Simulation summary

r2SCAN predicts that cadmium zinc chromium nitride (CdZn<sub>2</sub>CrN<sub>4</sub>) (I-4, no. 82) has a formation energy from the elements of -0.12 eV atom⁻¹.
r2SCAN gives barium zirconium niobium selenide (BaZrNbSe<sub>5</sub>) (P-1, no. 2) a volume per atom of 27.8 Å³/atom.
r2SCAN+rVV10 predicts that CuHgPCl (C2/m, no. 12) has a theoretical density of 5.81 g cm⁻³, a decomposition energy ΔE<sub>d</sub> (compound minus competing phases) of 88 meV atom⁻¹ and a cohesive energy per atom of 2.79 eV atom⁻¹.
r2SCAN+rVV10 predicts that bismuth platinum titanium oxide (BiPtTiO<sub>6</sub>) (P312, no. 149) has a magnetic moment of 0.00 μB/atom.